Computed values

Q: What does PBE0-D3(BJ)//ωB97X-D3(BJ) give for the product adduct in the gas-phase ligand-exchange reaction of MoOF4 with Zn(C2H5)2 to give MoO(C2H5)F3 and Zn(C2H5)F (calculated as a singlet) (remark: not checked against measurements)?
A: The enthalpy relative to the separated reactants at 298 K is -94.0 kJ mol⁻¹.

Task: estimate the ωB97M-V//ωB97X-D3(BJ) result for the reactant complex of the gas-phase ligand exchange WH2Cl4 + AlH3 → WH3Cl3 + AlH2Cl (singlet) (remark: not checked against measurements).
Answer: enthalpy relative to the separated reactants at 298 K -108.4 kJ mol⁻¹